Calculated properties

compound, system, theory, remark, result
a-Ga-Zn-O (cation ratio Ga:Zn = 2:1), "Ga atom (with a share of the trapped electrons; neighbours O at 1.84, 1.93 and 1.99 Å; nearest metal Ga at 2.61 Å; 1.45 Å from the defect) at an O vacancy (charge 0; the missing O was bonded to 3 Ga; nearest metals Ga at 1.4 Å, Ga at 1.6 Å, Ga at 2.3 Å, Ga at 3.4 Å and Zn at 3.4 Å)", r2SCAN, such values missed their lab check; a learned potential made the glass, C_Q(⁷¹Ga) -25.7 MHz; EFG asymmetry parameter η 0.74
"ZrO2:Ga (Pca2₁, 12.5% cation-site substitution, 3.12% of O sites vacant for charge balance)", "(111) film, ε_xx = ε_yy = +2%, single SQS cell (Zr28Ga4O62)", PBEsol, not checked against measurements; the polar phase is strongly distorted, "one third of the trace of the static dielectric tensor at fixed strain 31.0; out-of-plane static relative permittivity of the film, strain-clamped 30.0; tr(ε_∞)/3 5.29; ε_a at fixed strain (static, long axis) 21.3; static dielectric constant along b at fixed strain 32.3; polar-axis (c) static dielectric constant, strain-clamped 39.5"
gas-phase dissociative ionization e⁻ + Ge(OEt)3 → Ge(OEt)2 + OEt⁺ (rearranged) + 2 e⁻, -, PBE0-D3(BJ)//ωB97X-D3(BJ), not checked against measurements, thermochemical reaction threshold ΔE(0 K) 7.82 eV
bare W(110), "I atom (bonded to 3 W of the surface; one of 2 alike) of reacted SiH2I2 (split into SiH2 (on W) and 2 × I (on W)), coverage 0.88 per nm²", PBEsol ΔSCF on r2SCAN+rVV10 geometries, not checked against measurements; other products may be lower, I 3d5/2 binding energy shift relative to I bonded to Si in gas-phase SiH2I2 (work function of the adsorbate-free surface added) -1.36 eV